bare Ru(0001), reaction Ru(acac)3 → Ru(acac)2* + acac* (Ru(acac)3 = tris(acetylacetonato)ruthenium) at a full inhibitor layer of acetic acid (bound by AcOH → C2H3O2* + ½ H2; 7.6 per nm²), less one molecule per cell,, 1.57 nm² cell
functional: rev-vdW-DF2//r2SCAN+rVV10
remark: not checked against measurements; a surface atom is drawn up, over an unknown barrier; from a constrained structure, not a true saddle
ETS relative to the separated reactants: 5.76 eV
energy barrier with respect to the adsorbed state: 6.70 eV
transition-state destabilization by the inhibitor (positive if raised), inhibited minus uninhibited surface at their respective best sites: 8.89 eV

amorphous SiO2 with 4.1 OH per nm², reaction O-H* + MoO2Cl2 → O-MoO2Cl* + HCl at a full inhibitor layer of octylphosphonic acid (bound by OctPO3H2 + OH* → PC8H18O3* + H2O; 4.1 per nm²), less one molecule per cell,, 1.45 nm² cell
functional: optB88-vdW//r2SCAN+rVV10
remark: not checked against measurements; one patch of a glass that a learned potential made; the reference layer relaxed to a lower form; the slab has a lower form; the top may be a constrained point on the way into the layer
ETS relative to the separated reactants: -0.26 eV

bare (100) face of copper, reaction HfCp(NMe2)3 → C11H22HfN3* + H* (by C-H scission; HfCp(NMe2)3 = (cyclopentadienyl)tris(dimethylamido)hafnium), surface cell area 1.01 nm²
functional: rev-vdW-DF2//r2SCAN+rVV10
remark: r2SCAN+rVV10 missed its lab check on barriers; crowded by its periodic images
ETS relative to the separated reactants: 0.01 eV

bare (100) face of TiN, reaction [C4H9S]* + MoO2Cl2 → Cl* + [C4H9S]MoO2Cl at a full inhibitor layer of butanethiol (bound by BuSH → C4H9S* + ½ H2; 5.6 per nm²), surface cell area 1.78 nm²
functional: optB88-vdW//r2SCAN+rVV10
remark: not checked against measurements; from a constrained structure, not a true saddle; the reference layer relaxed to a lower form; the top may be a constrained point on the way into the layer
ETS relative to the separated reactants: 1.02 eV

bare W(110), reaction [C6H6N]* + HfCp2Cl2 → Cl* + [C6H6N]Hf(C5H5)2Cl* (HfCp2Cl2 = dichlorobis(cyclopentadienyl)hafnium) at a full inhibitor layer of aniline (bound by aniline → C6H6N* + ½ H2; 2.7 per nm²), 1.48 nm² cell
functional: rev-vdW-DF2//r2SCAN+rVV10
remark: not checked against measurements; an unconfirmed saddle
ETS relative to the separated reactants: 0.63 eV
energy barrier with respect to the adsorbed state: 1.41 eV

bare (110) face of molybdenum, reaction Si(OH)(OtBu)3 → Si(OtBu)3* + OH* (Si(OH)(OtBu)3 = tris(tert-butoxy)(hydroxy)silane) at a full inhibitor layer of (dimethylamino)trimethylsilane (bound by SiMe3(NMe2) → SiC5H14N* + ½ H2; 2.0 per nm²), surface cell area 1.54 nm²
functional: optB88-vdW//r2SCAN+rVV10
remark: not checked against measurements; from a constrained structure, not a true saddle; the inhibitors move aside, over an unknown barrier
ETS relative to the separated reactants: 0.74 eV
energy barrier with respect to the adsorbed state: 1.73 eV
transition-state destabilization by the inhibitor (positive if raised), inhibited minus uninhibited surface at their respective best sites: 2.46 eV

OH-terminated wz-CoO(0001), 5.7 bridge-bonded OH per nm², a model for cobalt's native oxide, reaction O-H* + Ru(EtCp)2 → O-Ru(EtCp)* + EtCpH (Ru(EtCp)2 = bis(ethylcyclopentadienyl)ruthenium) at a full inhibitor layer of 3-hexyne (bound by hexyne + H* → C6H11*; 2.8 per nm²), surface cell area 1.40 nm²
functional: rev-vdW-DF2//r2SCAN+rVV10
remark: not checked against measurements; from a constrained structure, not a true saddle; this method nearly closes the oxide's gap
ETS relative to the separated reactants: 6.35 eV
energy barrier with respect to the adsorbed state: 6.93 eV
transition-state destabilization by the inhibitor (positive if raised), inhibited minus uninhibited surface at their respective best sites: 5.31 eV

amorphous Si3N4 film surface with NH2 and NH site densities of 4.3 and 4.3 nm⁻², respectively, reaction N-H* + MoCp2H2 → N-MoH(C5H5)2* + H2 (MoCp2H2 = bis(cyclopentadienyl)dihydridomolybdenum) at a full inhibitor layer of acetic acid (bound by AcOH + NH2* → C2H3O2* + NH3; 4.3 per nm²), surface cell area 1.16 nm²
functional: optB88-vdW//r2SCAN+rVV10
remark: not checked against measurements; a spectator ligand has slipped on or left its metal; an unconfirmed saddle; its edge-sharing tetrahedra may be unusually reactive; one patch of a glass that a learned potential made; the slab has a lower form
ETS relative to the separated reactants: 2.12 eV
energy barrier with respect to the adsorbed state: 3.16 eV
transition-state destabilization by the inhibitor (positive if raised), inhibited minus uninhibited surface at their respective best sites: 0.54 eV

a-HfO2 with a surface OH coverage of 6.7 per nm², reaction O-H* + Hf(NMe2)4 → O-Hf(NMe2)3* + HNMe2 (Hf(NMe2)4 = tetrakis(dimethylamido)hafnium) at a full inhibitor layer of butanoic acid (bound by nPrCOOH + OH* → C4H7O2* + H2O; 5.0 per nm²), less one molecule per cell,, surface cell area 1.19 nm²
functional: HSE06-D3(BJ)//r2SCAN+rVV10
remark: not checked against measurements; a surface atom is drawn up, over an unknown barrier; an unconfirmed saddle; one patch of a glass that a learned potential made; the top may be a constrained point on the way into the layer
ETS relative to the separated reactants: 0.54 eV
energy barrier with respect to the adsorbed state: 1.43 eV
transition-state destabilization by the inhibitor (positive if raised), inhibited minus uninhibited surface at their respective best sites: 2.59 eV

bare (100) face of TiC, reaction Ru(EtCp)2 → C14H17Ru* + H* (by C-H scission; Ru(EtCp)2 = bis(ethylcyclopentadienyl)ruthenium) at a full inhibitor layer of butanethiol (bound by BuSH → C4H9S* + H*; 2.5 per nm²), surface cell area 1.21 nm²
functional: optB88-vdW//r2SCAN+rVV10
remark: not checked against measurements; an unconfirmed saddle
ETS relative to the separated reactants: 1.22 eV
energy barrier with respect to the adsorbed state: 2.50 eV
transition-state destabilization by the inhibitor (positive if raised), inhibited minus uninhibited surface at their respective best sites: 0.57 eV

Si(100)-(2×1), with one NH2 and one H on each dimer, and every NH2 on the same side of the row, reaction Si-H* + MoCl5 → Si-Cl* + MoHCl4, 1.18 nm² cell
functional: rev-vdW-DF2//r2SCAN+rVV10
remark: r2SCAN+rVV10 missed its lab check on barriers
ETS relative to the separated reactants: -0.54 eV

bare (110) face of NiAl, reaction Ru(tmm)(CO)3 → C7H5O3Ru* + H* (by C-H scission; Ru(tmm)(CO)3 = tricarbonyl(trimethylenemethane)ruthenium), surface cell area 0.92 nm²
functional: RPBE//r2SCAN+rVV10
remark: r2SCAN+rVV10 missed its lab check on barriers; a higher saddle may lie on the way
ETS relative to the separated reactants: 1.77 eV

hydroxyl-covered hexagonal La2O3(0001) (OH coverage 10.0 nm⁻²), reaction [C4H9S]* + MoO2Cl2 → Cl* + [C4H9S]MoO2Cl at a full inhibitor layer of butanethiol (bound by BuSH + OH* → C4H9S* + H2O; 5.8 per nm²), less one molecule per cell,, surface cell area 1.20 nm²
functional: HSE06-D3(BJ)//r2SCAN+rVV10
remark: not checked against measurements; from a constrained structure, not a true saddle; other bonds change too; the products lie above the transition state; the slab has a lower form; the surface has many forms, and lower ones may exist
ETS relative to the separated reactants: -0.73 eV

NiSi(010) without adsorbates, in the Pnma convention that takes b as the shortest axis, reaction Hf(NMe2)4 → C8H23HfN4* + H* (by C-H scission; Hf(NMe2)4 = tetrakis(dimethylamido)hafnium) at a full inhibitor layer of aniline (bound by aniline → C6H6N* + H*; 2.7 per nm²), less one molecule per cell,, surface cell area 1.13 nm²
functional: optB88-vdW//r2SCAN+rVV10
remark: not checked against measurements; an unconfirmed saddle; the slab has a lower form
ETS relative to the separated reactants: 0.11 eV
energy barrier with respect to the adsorbed state: 1.46 eV
transition-state destabilization by the inhibitor (positive if raised), inhibited minus uninhibited surface at their respective best sites: 1.68 eV

amorphous Al2O3 with 7.2 OH per nm², reaction O-H* + MoO2Cl2 → O-MoO2Cl* + HCl at a full inhibitor layer of (dimethylamino)dimethyl(octyl)silane (bound by SiMe2(nOct)(NMe2) + H* → SiC10H23* + C2H7N; 2.7 per nm²), 1.11 nm² cell
functional: ωB97M-V//r2SCAN+rVV10
remark: not checked against measurements; an unconfirmed saddle; one patch of a glass that a learned potential made; the slab has a lower form
ETS relative to the separated reactants: 0.63 eV
energy barrier with respect to the adsorbed state: 1.29 eV